DFT results

freestanding HfO2 membrane with (110) faces and 8 cation layers, derived from the polar oIII polymorph (Pca2_1), polar c axis, 2×1 supercell, clean surfaces by r²SCAN+rVV10 (remark: not checked against measurements) => specific surface energy (mean of both faces) 2.07 J m⁻², energy difference E − Em (m: bulk monoclinic P21/c phase) 635.0 meV per cation, relative energy of the parent bulk polymorph, referenced to bulk monoclinic P21/c 44.8 meV per cation, absolute vacuum-level difference between the two surfaces 0.00 eV